Relaxed structures from a DFT study of Si on C's site near the interface of Al2O3 on 4H-SiC(0001)

They can include metastable forms and reference structures, such as a clean host or a free molecule. Learned potentials proposed many of the starting structures, and made any amorphous part.

A periodic cell (Al50C74H4O81Si76, charge -2), relaxed in r2SCAN:
285
Lattice="11.0974 0 0 -0.4268 11.0892 0 0.2194 0.2714 24.2736" pbc="T T T"
C 8.211 0.758 0.134
C 10.332 3.036 0.2
C 7.336 3.675 0.236
C 4.336 4.292 0.175
C 6.604 6.585 0.193
C 0.377 8.18 0.173
C 5.655 9.603 0.194
C 2.633 10.328 0.183
C 0.044 0.073 0.28
C 5.209 1.416 0.281
C 2.234 2.28 0.313
C 8.667 8.88 0.273
C 1.268 5.126 0.399
C 9.504 5.92 0.44
Si 6.539 0.216 0.789
Si 3.483 0.932 0.823
Si 8.634 2.461 0.783
Si 5.636 3.143 0.83
Si 4.935 5.968 0.753
Si 6.91 8.351 0.789
Si 0.925 9.866 0.797
Si 0.477 1.804 0.851
Si 7.792 5.375 0.893
Si 1.543 6.917 0.862
Si 3.971 9.29 0.945
Si 9.016 10.642 0.878
Si 2.663 3.976 0.977
Si 9.893 7.665 0.973
Si 10.706 4.651 1.059
C 6.488 0.248 2.728
C 3.482 0.995 2.744
C 8.623 2.472 2.733
C 5.623 3.2 2.747
C 4.776 6.154 2.701
C 6.921 8.382 2.72
C 0.911 9.884 2.735
C 0.508 1.764 2.765
C 2.635 3.97 2.83
C 7.755 5.415 2.792
C 1.754 6.923 2.771
C 9.893 7.659 2.84
C 3.927 9.154 2.816
C 9.026 10.617 2.778
C 10.731 4.69 2.894
Si 5.206 7.891 3.35
Si 1.776 0.51 3.372
Si 9.889 1.255 3.386
Si 6.915 1.971 3.361
Si 3.924 2.715 3.391
Si 0.929 3.462 3.449
Si 9.014 4.181 3.435
Si 6.043 4.927 3.385
Si 3.066 5.707 3.378
Si 8.174 7.152 3.402
Si 2.197 8.658 3.378
Si 10.315 9.397 3.401
Si 7.324 10.111 3.378
Si 4.353 10.874 3.396
Si 0.067 6.431 3.458
C 1.774 0.515 5.285
C 9.885 1.261 5.296
C 6.9 1.987 5.278
C 3.914 2.73 5.295
C 0.926 3.47 5.331
C 9.02 4.203 5.326
C 6.037 4.948 5.289
C 3.059 5.703 5.289
C 0.068 6.431 5.338
C 8.171 7.167 5.303
C 5.192 7.9 5.271
C 2.197 8.65 5.289
C 10.312 9.397 5.301
C 7.318 10.117 5.286
C 4.338 10.875 5.295
Si 6.47 0.265 5.909
Si 3.479 1.009 5.911
Si 0.497 1.742 5.924
Si 8.595 2.48 5.926
Si 5.623 3.223 5.908
Si 2.637 3.971 5.918
Si 10.734 4.701 5.941
Si 7.742 5.444 5.924
Si 4.765 6.187 5.915
Si 1.779 6.928 5.928
Si 9.879 7.673 5.924
Si 6.89 8.398 5.917
Si 3.91 9.141 5.902
Si 0.922 9.881 5.915
Si 9.025 10.623 5.911
C 6.457 0.267 7.799
C 3.475 1.017 7.801
C 0.493 1.747 7.816
C 8.585 2.489 7.819
C 5.622 3.239 7.803
C 2.631 3.975 7.812
C 10.73 4.707 7.828
C 7.747 5.457 7.811
C 4.761 6.194 7.812
C 1.774 6.924 7.821
C 9.876 7.679 7.806
C 6.884 8.406 7.811
C 3.902 9.147 7.808
C 0.921 9.878 7.809
C 9.019 10.63 7.803
Si 8.152 0.76 8.437
Si 5.187 1.513 8.421
Si 2.204 2.25 8.439
Si 10.296 2.974 8.438
Si 4.339 4.468 8.436
Si 9.451 5.962 8.446
Si 3.478 7.424 8.449
Si 0.486 8.151 8.447
Si 8.589 8.906 8.442
Si 2.623 10.386 8.443
Si 10.734 11.105 8.432
Si 7.321 3.749 8.457
Si 1.344 5.199 8.452
Si 6.471 6.681 8.457
Si 5.607 9.635 8.455
C 8.125 0.761 10.332
C 5.182 1.532 10.293
C 10.277 2.968 10.324
C 4.333 4.468 10.333
C 9.463 5.986 10.319
C 6.473 6.682 10.349
C 0.489 8.144 10.347
C 8.58 8.92 10.322
C 2.618 10.404 10.348
C 10.733 11.098 10.32
C 2.205 2.263 10.351
C 7.325 3.777 10.377
C 1.337 5.189 10.359
C 3.465 7.425 10.353
C 5.592 9.634 10.364
Si 0.483 1.744 10.904
Si 8.555 2.481 10.902
Si 5.62 3.247 10.932
Si 2.628 3.987 10.947
Si 10.698 4.714 10.943
Si 4.768 6.199 10.947
Si 0.915 9.866 10.95
Si 9.001 10.64 10.918
Si 6.409 0.277 10.979
Si 3.494 1.047 10.953
Si 7.796 5.523 11.043
Si 1.76 6.904 10.969
Si 9.863 7.709 10.976
Si 6.879 8.405 11.001
Si 3.884 9.15 10.963
H 0.514 1.703 12.379
H 4.732 6.17 12.44
O 10.588 4.683 12.527
O 6.178 0.336 12.605
O 3.625 1.141 12.624
O 8.416 2.413 12.557
O 5.587 3.183 12.602
O 2.761 4.018 12.624
O 1.844 6.866 12.634
O 9.745 7.902 12.628
O 6.91 8.274 12.599
O 3.758 9.251 12.613
O 0.899 9.681 12.591
O 9.062 10.738 12.552
O 8.025 5.691 12.677
Al 4.256 10.83 13.491
Al 3.954 2.893 13.583
Al 8.109 7.455 13.596
Al 9.55 1.088 13.745
Al 9.334 4.191 13.668
Al 2.014 8.521 13.686
Al 10.163 9.449 13.722
Al 6.891 2.379 13.759
Al 2.561 5.479 13.921
O 10.304 2.676 14.121
O 10.506 11.169 14.375
O 7.946 1.055 14.61
O 5.098 1.948 14.637
O 7.717 3.807 14.567
O 8.69 8.919 14.641
O 2.712 10.202 14.577
O 3.914 4.424 14.72
O 2.906 7.152 14.717
O 2.046 1.8 14.799
O 0.463 8.747 14.771
Al 1.126 11.159 14.84
O 1.246 4.65 14.922
Al 0.694 2.907 15.024
O 9.735 5.307 15.049
O 5.18 10.444 15.108
O 7.548 6.861 15.252
Al 7.828 5.171 15.734
Al 6.666 11.221 15.803
Al 0.123 5.6 15.947
Al 3.854 9.674 16.083
Al 4.701 1.47 16.28
Al 8.088 8.426 16.276
Al 4.415 4.468 16.416
Al 2.898 7.261 16.483
O 10.989 2.512 16.604
O 1.035 6.943 16.642
Al 0.397 8.672 16.611
O 0.602 10.747 16.564
O 6.204 4.416 16.694
O 2.319 8.968 16.834
O 6.355 1.423 16.877
O 4.543 8.104 16.862
O 7.393 10.084 16.911
O 3.458 11.186 16.981
O 9.704 8.493 17.12
O 4.029 2.862 17.162
O 3.265 5.629 17.227
O 8.765 5.132 17.293
Al 0.234 1.026 17.473
O 0.266 4.828 17.587
Al 6.823 2.986 17.663
Al 9.939 3.685 17.668
O 7.19 7.548 17.804
Al 1.925 10.56 17.833
O 8.497 2.639 17.895
O 1.834 1.215 18.282
Al 1.82 5.362 18.325
O 10.072 0.344 18.446
Al 8.476 6.472 18.401
Al 5.429 7.887 18.442
Al 3.222 2.243 18.628
O 0.591 9.058 18.568
Al 7.2 10.404 18.713
Al 9.947 8.921 18.934
O 5.608 9.67 18.955
O 2.292 3.742 19.095
O 10.412 2.951 19.243
O 6.168 3.465 19.323
Al 9.168 1.585 19.373
O 9.785 7.165 19.366
O 2.558 10.181 19.4
O 7.396 0.928 19.53
O 4.54 1.218 19.511
O 5.414 6.413 19.605
O 1.693 6.563 19.648
O 8.352 9.426 19.623
Al 1.947 8.466 19.736
O 8.114 5.445 19.795
O 3.768 8.175 19.774
Al 4.218 10.415 19.793
Al 0.825 3.237 19.982
Al 6.446 5.082 20.023
Al 5.958 2.038 20.407
O 1.286 1.877 20.896
Al 9.415 6.24 20.911
O 9.69 1.136 21.11
O 0.595 4.493 21.128
Al 4.362 7.155 21.067
O 10.413 9.697 21.087
Al 1.467 6.065 21.44
Al 8.61 9.252 21.434
Al 0.334 0.377 21.503
O 4.382 2.748 21.48
O 1.63 8.59 21.522
O 8.311 7.428 21.637
O 4.415 10.431 21.582
O 3.393 5.68 21.66
Al 2.834 1.706 21.787
O 7.227 2.322 21.794
O 6.463 5.125 21.845
O 10.907 6.851 21.759
O 5.843 7.962 21.78
O 7.294 10.393 21.945
O 1.82 11.155 21.924
O 9.223 4.68 22.049
Al 8.405 0.942 22.356
Al 0.014 8.515 22.437
Al 7.656 3.923 22.547
Al 6.932 6.809 22.511
Al 5.753 9.643 22.48
Al 2.806 9.812 22.452
Al 3.94 4.178 22.571
Al 10.853 4.262 22.716
O 3.678 8.195 22.668
O 2.605 2.869 23.125
O 9.345 9.105 23.146
O 11.045 0.527 23.174
O 1.215 5.295 23.238
H 5.436 1.707 23.458
H 9.763 6.253 23.626
Si 3.697 7.664 24.232

A periodic cell (Al50C74H4O81Si76, charge -1, net moment 1 μB), relaxed in r2SCAN:
285
Lattice="11.0974 0 0 -0.4268 11.0892 0 0.2194 0.2714 24.2736" pbc="T T T"
C 8.202 0.752 0.138
C 10.345 3.054 0.203
C 7.342 3.674 0.232
C 4.343 4.298 0.172
C 6.615 6.582 0.197
C 0.378 8.195 0.181
C 5.624 9.562 0.201
C 2.623 10.309 0.197
C 0.036 0.086 0.283
C 5.204 1.412 0.279
C 2.235 2.284 0.303
C 8.665 8.884 0.276
C 1.311 5.164 0.381
C 9.514 5.928 0.439
Si 6.532 0.215 0.802
Si 3.482 0.94 0.834
Si 8.638 2.462 0.787
Si 5.648 3.143 0.832
Si 4.965 5.959 0.776
Si 6.917 8.339 0.806
Si 0.905 9.882 0.817
Si 0.479 1.812 0.856
Si 7.804 5.369 0.898
Si 1.515 6.963 0.918
Si 9.012 10.646 0.887
Si 2.679 3.978 0.979
Si 9.886 7.669 0.985
Si 3.954 9.34 0.982
Si 10.72 4.671 1.063
C 6.484 0.242 2.73
C 3.48 0.994 2.747
C 8.625 2.471 2.732
C 5.626 3.198 2.745
C 4.78 6.153 2.707
C 6.922 8.379 2.727
C 0.906 9.888 2.746
C 0.51 1.767 2.767
C 2.638 3.971 2.828
C 7.76 5.413 2.793
C 1.751 6.928 2.792
C 9.893 7.661 2.847
C 3.919 9.139 2.817
C 9.024 10.618 2.783
C 10.738 4.695 2.894
Si 1.772 0.514 3.385
Si 9.891 1.256 3.394
Si 6.918 1.97 3.367
Si 3.927 2.717 3.399
Si 9.018 4.179 3.441
Si 6.051 4.922 3.396
Si 3.069 5.703 3.392
Si 8.176 7.149 3.414
Si 5.213 7.884 3.366
Si 2.185 8.664 3.403
Si 10.31 9.4 3.416
Si 7.326 10.109 3.389
Si 4.353 10.878 3.409
Si 0.931 3.462 3.456
Si 0.06 6.431 3.478
C 1.774 0.515 5.29
C 9.887 1.26 5.299
C 6.901 1.984 5.279
C 3.915 2.729 5.297
C 0.929 3.47 5.334
C 9.024 4.202 5.327
C 6.039 4.946 5.293
C 3.061 5.702 5.294
C 0.068 6.431 5.348
C 8.172 7.165 5.308
C 5.193 7.899 5.277
C 2.197 8.651 5.3
C 10.312 9.396 5.309
C 7.319 10.116 5.29
C 4.337 10.87 5.298
Si 6.472 0.263 5.917
Si 3.479 1.009 5.92
Si 0.497 1.742 5.934
Si 8.597 2.479 5.933
Si 5.625 3.221 5.916
Si 2.639 3.97 5.927
Si 7.745 5.442 5.933
Si 4.767 6.184 5.925
Si 1.78 6.927 5.941
Si 9.879 7.673 5.937
Si 6.892 8.397 5.927
Si 3.911 9.138 5.916
Si 0.92 9.883 5.929
Si 9.026 10.623 5.922
Si 10.735 4.699 5.952
C 6.458 0.266 7.802
C 3.477 1.015 7.805
C 0.495 1.747 7.82
C 8.586 2.488 7.822
C 5.624 3.237 7.806
C 2.633 3.974 7.816
C 10.732 4.706 7.833
C 7.749 5.456 7.814
C 4.763 6.192 7.816
C 1.776 6.922 7.827
C 9.878 7.678 7.813
C 6.885 8.405 7.816
C 3.904 9.146 7.814
C 0.922 9.877 7.816
C 9.02 10.63 7.808
Si 8.153 0.759 8.444
Si 5.189 1.511 8.427
Si 2.206 2.249 8.446
Si 10.297 2.973 8.446
Si 4.341 4.466 8.443
Si 8.591 8.906 8.45
Si 10.736 11.105 8.441
Si 7.324 3.747 8.463
Si 1.346 5.197 8.46
Si 9.453 5.96 8.454
Si 6.473 6.679 8.465
Si 3.481 7.423 8.458
Si 0.488 8.15 8.457
Si 5.608 9.634 8.463
Si 2.624 10.385 8.451
C 8.127 0.76 10.335
C 5.184 1.531 10.297
C 10.28 2.967 10.329
C 4.336 4.467 10.337
C 9.465 5.984 10.323
C 8.582 8.919 10.327
C 10.735 11.097 10.325
C 2.207 2.261 10.355
C 7.327 3.776 10.381
C 1.339 5.187 10.363
C 6.476 6.681 10.352
C 3.467 7.424 10.358
C 0.492 8.143 10.352
C 5.594 9.634 10.368
C 2.62 10.402 10.354
Si 0.486 1.742 10.911
Si 8.558 2.481 10.907
Si 5.623 3.245 10.937
Si 10.7 4.712 10.949
Si 9.003 10.639 10.924
Si 6.412 0.276 10.984
Si 3.496 1.045 10.959
Si 2.631 3.985 10.953
Si 7.797 5.522 11.048
Si 4.771 6.197 10.954
Si 1.763 6.901 10.975
Si 9.865 7.707 10.98
Si 6.881 8.404 11.005
Si 3.886 9.148 10.969
Si 0.917 9.864 10.956
H 0.519 1.702 12.385
H 4.736 6.168 12.445
O 10.591 4.681 12.532
O 6.182 0.336 12.609
O 3.628 1.138 12.63
O 8.421 2.414 12.56
O 5.59 3.182 12.605
O 2.765 4.015 12.628
O 1.849 6.863 12.639
O 9.749 7.899 12.631
O 6.911 8.274 12.602
O 3.76 9.25 12.618
O 0.9 9.678 12.598
O 9.068 10.737 12.556
O 8.024 5.692 12.68
Al 4.261 10.829 13.493
Al 3.96 2.892 13.587
Al 8.113 7.453 13.593
Al 9.34 4.181 13.672
Al 2.019 8.516 13.69
Al 10.171 9.445 13.723
Al 9.556 1.082 13.751
Al 6.895 2.376 13.761
Al 2.566 5.476 13.924
O 10.311 2.67 14.123
O 10.512 11.163 14.38
O 7.952 1.053 14.613
O 5.105 1.947 14.641
O 7.722 3.802 14.571
O 8.693 8.921 14.636
O 2.714 10.197 14.585
O 3.918 4.422 14.723
O 2.911 7.151 14.722
O 2.052 1.797 14.808
O 0.467 8.734 14.776
Al 1.132 11.158 14.841
O 1.251 4.648 14.928
Al 0.7 2.905 15.027
O 9.738 5.302 15.053
O 5.182 10.444 15.111
O 7.556 6.861 15.253
Al 7.837 5.169 15.729
Al 6.671 11.216 15.801
Al 0.128 5.598 15.948
Al 3.855 9.674 16.082
Al 4.708 1.466 16.282
Al 8.096 8.423 16.262
Al 4.421 4.464 16.416
Al 2.906 7.258 16.485
O 10.986 2.509 16.606
Al 0.406 8.666 16.613
O 0.605 10.739 16.567
O 6.209 4.42 16.697
O 1.046 6.934 16.657
O 6.361 1.416 16.882
O 4.554 8.104 16.86
O 2.327 8.964 16.851
O 7.393 10.075 16.913
O 3.466 11.182 16.989
O 9.706 8.48 17.113
O 4.041 2.858 17.169
O 3.277 5.629 17.233
O 8.768 5.12 17.294
Al 0.233 1.02 17.468
O 0.267 4.824 17.592
Al 6.827 2.986 17.654
Al 9.942 3.678 17.666
O 7.207 7.539 17.798
Al 1.931 10.571 17.83
O 8.498 2.633 17.903
O 1.833 1.223 18.275
Al 1.823 5.365 18.316
O 10.072 0.342 18.449
Al 8.489 6.461 18.393
Al 5.479 7.886 18.403
Al 3.228 2.239 18.628
O 0.578 9.048 18.572
Al 7.201 10.408 18.709
Al 9.934 8.916 18.912
O 5.619 9.652 18.965
O 2.299 3.745 19.099
O 10.407 2.958 19.253
O 6.165 3.461 19.32
Al 9.169 1.588 19.371
O 9.783 7.164 19.369
O 2.525 10.199 19.415
O 7.396 0.924 19.54
O 4.534 1.196 19.532
O 5.405 6.427 19.594
O 1.704 6.568 19.649
O 8.353 9.428 19.625
Al 1.924 8.478 19.737
O 8.102 5.453 19.796
O 3.751 8.226 19.819
Al 4.198 10.348 19.803
Al 0.83 3.238 19.976
Al 6.436 5.081 20.008
Al 5.963 2.021 20.389
O 1.286 1.873 20.891
Al 9.402 6.247 20.909
Al 4.365 7.137 21.032
O 9.687 1.137 21.115
O 0.608 4.487 21.14
O 10.409 9.707 21.11
Al 1.464 6.066 21.424
Al 8.612 9.258 21.43
Al 0.328 0.386 21.51
O 4.385 2.75 21.483
O 1.614 8.601 21.529
O 8.294 7.436 21.636
O 4.393 10.399 21.604
O 3.397 5.683 21.661
Al 2.837 1.712 21.773
O 7.222 2.318 21.798
O 6.451 5.123 21.84
O 10.9 6.849 21.762
O 5.805 7.947 21.815
O 7.289 10.388 21.959
O 1.812 11.171 21.967
O 9.219 4.688 22.051
Al 8.4 0.945 22.353
Al 0.002 8.517 22.433
Al 2.784 9.807 22.447
Al 7.652 3.922 22.536
Al 6.924 6.802 22.51
Al 5.753 9.639 22.476
Al 3.951 4.178 22.559
Al 10.852 4.274 22.714
O 3.622 8.165 22.703
O 2.605 2.878 23.123
O 11.025 0.534 23.182
O 1.223 5.321 23.244
O 9.339 9.094 23.155
H 5.432 1.705 23.456
H 9.767 6.264 23.625
Si 3.7 7.629 24.225

A periodic cell (Al50C74H4O81Si76, net moment 2 μB), relaxed in r2SCAN:
285
Lattice="11.0974 0 0 -0.4268 11.0892 0 0.2194 0.2714 24.2736" pbc="T T T"
C 8.204 0.754 0.133
C 10.339 3.046 0.196
C 7.332 3.68 0.224
C 4.318 4.327 0.174
C 6.575 6.598 0.194
C 0.399 8.19 0.18
C 5.637 9.576 0.195
C 2.628 10.289 0.196
C 0.038 0.08 0.276
C 5.198 1.425 0.272
C 2.232 2.276 0.29
C 8.681 8.883 0.268
C 1.293 5.149 0.369
C 9.494 5.928 0.432
Si 6.538 0.228 0.802
Si 3.485 0.937 0.839
Si 8.634 2.461 0.787
Si 5.647 3.151 0.838
Si 4.962 5.946 0.829
Si 6.923 8.348 0.814
Si 0.915 9.877 0.829
Si 0.479 1.807 0.856
Si 7.785 5.366 0.903
Si 1.48 6.919 0.946
Si 9.014 10.646 0.89
Si 2.665 3.964 0.989
Si 9.886 7.656 0.991
Si 3.983 9.35 0.993
Si 10.696 4.655 1.062
C 6.483 0.246 2.727
C 3.479 0.993 2.745
C 8.621 2.474 2.728
C 5.62 3.202 2.744
C 4.773 6.156 2.718
C 6.923 8.382 2.728
C 0.907 9.886 2.747
C 0.508 1.766 2.763
C 2.631 3.969 2.83
C 7.753 5.416 2.791
C 1.755 6.924 2.793
C 9.895 7.659 2.845
C 3.922 9.138 2.819
C 9.024 10.618 2.78
C 10.734 4.693 2.889
Si 1.771 0.514 3.39
Si 9.888 1.256 3.397
Si 6.916 1.972 3.372
Si 3.923 2.714 3.406
Si 9.013 4.178 3.445
Si 6.052 4.917 3.41
Si 3.065 5.695 3.409
Si 8.175 7.151 3.421
Si 5.218 7.89 3.381
Si 2.187 8.666 3.409
Si 10.309 9.401 3.421
Si 7.327 10.113 3.394
Si 4.355 10.882 3.416
Si 0.926 3.458 3.462
Si 0.052 6.425 3.487
C 1.773 0.515 5.29
C 9.885 1.261 5.297
C 6.899 1.986 5.278
C 3.913 2.728 5.297
C 0.926 3.469 5.334
C 9.022 4.203 5.326
C 6.037 4.947 5.296
C 3.059 5.7 5.299
C 0.068 6.429 5.349
C 8.172 7.166 5.308
C 5.193 7.899 5.281
C 2.197 8.649 5.299
C 10.311 9.396 5.308
C 7.318 10.117 5.29
C 4.337 10.87 5.298
Si 6.472 0.263 5.923
Si 3.477 1.008 5.926
Si 0.495 1.741 5.939
Si 8.596 2.479 5.937
Si 5.623 3.22 5.923
Si 2.636 3.967 5.936
Si 7.745 5.443 5.94
Si 4.766 6.185 5.934
Si 1.779 6.927 5.949
Si 9.878 7.674 5.943
Si 6.892 8.399 5.935
Si 3.91 9.139 5.923
Si 0.92 9.882 5.934
Si 9.025 10.624 5.926
Si 10.734 4.698 5.959
C 6.458 0.266 7.802
C 3.476 1.015 7.806
C 0.494 1.746 7.82
C 8.585 2.489 7.822
C 5.623 3.237 7.806
C 2.632 3.973 7.818
C 10.731 4.705 7.834
C 7.748 5.456 7.815
C 4.762 6.192 7.818
C 1.776 6.922 7.828
C 9.878 7.678 7.814
C 6.885 8.405 7.817
C 3.903 9.145 7.815
C 0.922 9.876 7.816
C 9.02 10.63 7.807
Si 8.153 0.759 8.447
Si 5.188 1.511 8.431
Si 10.297 2.972 8.45
Si 4.34 4.466 8.448
Si 10.735 11.105 8.444
Si 2.205 2.248 8.451
Si 7.323 3.747 8.467
Si 1.345 5.196 8.465
Si 9.452 5.96 8.458
Si 6.473 6.679 8.469
Si 3.48 7.423 8.463
Si 0.488 8.15 8.461
Si 8.591 8.906 8.453
Si 5.608 9.634 8.467
Si 2.623 10.385 8.456
C 8.127 0.76 10.335
C 5.184 1.531 10.297
C 10.28 2.966 10.329
C 4.335 4.467 10.338
C 9.465 5.983 10.324
C 8.583 8.919 10.327
C 10.736 11.096 10.325
C 2.207 2.26 10.355
C 7.327 3.776 10.38
C 1.339 5.187 10.364
C 6.475 6.681 10.353
C 3.468 7.423 10.359
C 0.493 8.142 10.353
C 5.594 9.634 10.368
C 2.619 10.402 10.355
Si 0.486 1.742 10.913
Si 8.558 2.481 10.909
Si 5.623 3.245 10.939
Si 9.004 10.639 10.926
Si 6.413 0.276 10.985
Si 3.497 1.045 10.961
Si 2.631 3.984 10.955
Si 10.7 4.712 10.952
Si 4.772 6.197 10.957
Si 1.763 6.901 10.977
Si 9.865 7.706 10.981
Si 6.881 8.405 11.007
Si 3.886 9.148 10.971
Si 0.917 9.863 10.959
Si 7.797 5.522 11.05
H 0.521 1.701 12.386
H 4.737 6.168 12.448
O 10.592 4.682 12.533
O 6.185 0.336 12.609
O 3.629 1.136 12.631
O 8.422 2.417 12.561
O 5.591 3.182 12.605
O 2.765 4.014 12.629
O 1.851 6.861 12.639
O 9.751 7.897 12.63
O 6.911 8.276 12.603
O 3.76 9.249 12.62
O 0.9 9.675 12.601
O 9.072 10.738 12.556
O 8.024 5.693 12.681
Al 4.263 10.829 13.493
Al 3.962 2.892 13.588
Al 8.115 7.453 13.59
Al 9.343 4.175 13.673
Al 2.022 8.512 13.69
Al 10.18 9.441 13.723
Al 9.561 1.078 13.753
Al 6.898 2.375 13.761
Al 2.57 5.476 13.923
O 10.317 2.667 14.121
O 10.519 11.16 14.381
O 7.957 1.052 14.613
O 5.11 1.948 14.64
O 7.725 3.8 14.573
O 8.697 8.924 14.631
O 2.716 10.196 14.588
O 3.921 4.423 14.721
O 2.915 7.151 14.722
O 2.06 1.8 14.81
O 0.471 8.719 14.778
Al 1.138 11.163 14.839
O 1.255 4.649 14.929
Al 0.704 2.906 15.025
O 9.74 5.299 15.056
O 5.183 10.447 15.112
O 7.562 6.863 15.251
Al 7.841 5.17 15.724
Al 6.676 11.214 15.797
Al 0.132 5.598 15.945
Al 3.856 9.677 16.078
Al 8.104 8.421 16.25
Al 4.714 1.463 16.278
Al 4.426 4.464 16.411
Al 2.918 7.257 16.483
O 10.986 2.506 16.604
Al 0.417 8.661 16.611
O 0.611 10.736 16.566
O 6.213 4.425 16.695
O 1.059 6.925 16.672
O 6.366 1.411 16.884
O 4.564 8.107 16.852
O 2.335 8.962 16.859
O 7.396 10.071 16.912
O 3.471 11.183 16.995
O 9.712 8.47 17.106
O 4.05 2.858 17.165
O 3.289 5.631 17.233
O 8.765 5.111 17.297
Al 0.234 1.016 17.46
Al 6.832 2.988 17.639
O 0.263 4.822 17.592
Al 9.942 3.672 17.658
O 7.223 7.536 17.792
Al 1.935 10.578 17.828
O 8.499 2.623 17.9
O 1.831 1.23 18.272
Al 1.82 5.378 18.297
Al 8.502 6.457 18.387
Al 5.511 7.886 18.37
O 10.078 0.336 18.452
Al 3.23 2.243 18.618
O 0.574 9.047 18.572
Al 7.202 10.409 18.703
Al 9.929 8.919 18.892
O 5.624 9.641 18.966
O 2.304 3.753 19.093
O 10.403 2.96 19.252
O 6.171 3.459 19.312
Al 9.172 1.588 19.363
O 9.784 7.171 19.374
O 2.51 10.213 19.423
O 7.399 0.92 19.547
O 4.528 1.195 19.543
O 5.401 6.434 19.578
O 1.706 6.575 19.646
O 8.355 9.429 19.623
Al 1.913 8.489 19.734
O 8.098 5.465 19.801
O 3.736 8.251 19.838
Al 4.191 10.323 19.798
Al 0.833 3.239 19.955
Al 6.433 5.081 19.99
Al 5.971 2.014 20.369
O 1.285 1.881 20.889
Al 9.398 6.254 20.907
Al 4.365 7.125 20.997
O 9.691 1.144 21.118
O 0.608 4.483 21.133
O 10.412 9.718 21.116
Al 1.459 6.061 21.403
Al 8.618 9.262 21.421
Al 0.331 0.396 21.503
O 4.387 2.764 21.484
O 1.615 8.619 21.535
O 8.29 7.441 21.649
O 4.393 10.393 21.606
O 3.39 5.688 21.655
Al 2.845 1.724 21.752
O 7.218 2.317 21.798
O 6.438 5.125 21.833
O 10.903 6.851 21.765
O 5.785 7.945 21.813
O 7.296 10.385 21.96
O 1.82 11.19 21.983
O 9.215 4.689 22.052
Al 8.396 0.948 22.34
Al 0.005 8.524 22.419
Al 2.787 9.816 22.431
Al 7.646 3.923 22.521
Al 3.948 4.187 22.544
Al 6.909 6.801 22.496
Al 5.76 9.642 22.464
Al 10.848 4.257 22.696
O 3.606 8.152 22.715
O 2.607 2.882 23.122
O 11.034 0.524 23.184
O 1.213 5.31 23.245
O 9.352 9.096 23.155
H 5.427 1.718 23.449
H 9.751 6.261 23.618
Si 3.678 7.651 24.228
